[GW (G0W0@PBE)] SnSi3O8 (C2/m), +1% biaxial strain in the (100) plane: theoretical Eg^dir = 5.619 eV
[PW91] Cs (cesium) (Im-3m): mean density of states in a window of roughly ±0.2 eV centred on EF = 1.291 states/eV per atom, mean magnitude of the group velocity on the Fermi surface = 5.371 10⁵ m/s, Hill-averaged shear modulus GH = 0.62 GPa, polycrystalline Young's modulus (Hill) = 1.68 GPa, single-crystal elastic constant C11 = 2.18 GPa, single-crystal elastic constant C12 = 1.88 GPa; vs observed: shear modulus 0.65 GPa (bcc), Young's modulus 1.75 GPa (298 K), C11 2.47 GPa (bcc), C12 2.09 GPa (bcc, single crystal, 78 K)
[PBE] RbTlBi2O4 (C2), +2% uniaxial strain along [100]: theoretical electronic band gap = 2.07 eV
[r2SCAN] V5B2Si (I4/mcm), +2% uniaxial strain along [110]: lattice parameter a = 5.800 angstrom, c-axis length = 10.65 angstrom, D_calc = 5.644 g/cm³, average nearest-neighbor distance = 2.182 angstrom, distance from vanadium to the closest atom in its first coordination shell = 2.228 angstrom, maximum first-shell bond length around vanadium = 2.664 angstrom; vs observed: unstrained V5B2Si (T2, I4/mcm): a = 5.81, c = 10.79 Å (X-ray powder diffraction)